Simulation summary

When monoclinic MgAs3P [Pc] is calculated with BEEF-vdW, the energy of formation is -0.2 eV per atom.
When orthorhombic PbGe5Si2 [Pmm2] is calculated with r2SCAN+SOC (remark: doubtful: it includes the strain energy of another functional's geometry), the energy of formation is 0.1 eV per atom.
When monoclinic ordered Sn0.5Si0.5C [Cm] is calculated with LDA (remark: doubtful: it includes the strain energy of another functional's geometry), the energy of formation is 0.6 eV per atom.
We ran HSE06 on CaMgAg4Se8 [I-4] and found that its energy of formation is -0.4 eV per atom.
We ran SCAN on tetragonal MgYSn2 [P4/mmm] and found that its energy of formation is -0.6 eV per atom.
When tetragonal CdSn3Se4 [P4/mmm] is calculated with LDA, the energy of formation is -0.4 eV per atom.
When orthorhombic Li4CuNCl2 [Immm] is calculated with r2SCAN+rVV10, the energy of formation is -1.2 eV per atom.
When orthorhombic ZnSiPSb [I212121] is calculated with PBEsol, the energy of formation is -0.1 eV per atom.
When KNa2Sb [Fm-3m] is calculated with LDA, the energy of formation is -0.5 eV per atom.
When La5In [P4/mmm] is calculated with SevenNet-0 (machine-learned potential) (remark: doubtful: it relaxed to a cell whose proportions differ from the given one's by over 8%), the energy of formation is -0.2 eV per atom.
When rhombohedral CuNiSi4 [R-3m] is calculated with r2SCAN, the energy of formation is 0.0 eV per atom.
We ran LDA on PdPbF6 [R-3m] and found that its energy of formation is -2.0 eV per atom.
When orthorhombic ordered Ag2AuTa0.5Nb0.5Se2S2 [Pmm2] is calculated with r2SCAN, the energy of formation is -0.5 eV per atom.
When trigonal RbLiHfF6 [P312] is calculated with SCAN+rVV10, the energy of formation is -3.7 eV per atom.
When monoclinic Ba2Ag2O3 [C2/m] is calculated with r2SCAN, the energy of formation is -1.7 eV per atom.
When tetragonal Ti6Ga2C [P4/mmm] is calculated with MACE-MPA-0 (machine-learned potential), the energy of formation is -0.5 eV per atom.
We ran TPSS on tetragonal ordered Hf0.5Zr0.5In0.5Ga0.5 [P4mm] and found that its energy of formation is -0.4 eV per atom.
When rhombohedral Ag4SrP2 [R-3m] is calculated with PBEsol, the energy of formation is -0.3 eV per atom.
When orthorhombic ordered Al1.5In0.5SbBi [Fmm2] is calculated with r2SCAN, the energy of formation is -0.1 eV per atom.
We ran LDA on InGa4N5 [R3m] (remark: doubtful: it includes the strain energy of another functional's geometry) and found that its energy of formation is -0.6 eV per atom.
When rhombohedral InGa2Zn [R-3m] is calculated with HSE06, the energy of formation is 0.1 eV per atom.
We ran PET-MAD-S 1.6+D3(BJ) (machine-learned potential) on YTeBr [Pmmn] and found that its energy of formation is -2.0 eV per atom.
When Zn5HgO6 [C2/m] is calculated with optB88-vdW (remark: doubtful: it includes the strain energy of another functional's geometry), the energy of formation is -1.3 eV per atom.
We ran LDA on MgCdO2 [I-42d] and found that its energy of formation is -2.0 eV per atom.